DFT results

With r²SCAN, we obtain for SnGe₄SSe₄ (#160) a ΔEf of -0.22 eV/atom.